Simulation summary

TaRu$_{2}$Al$_{5}$ [I4/mmm], external pressure of 6 GPa / DFT-PBEsol / volume per atom: 14 Å^3/atom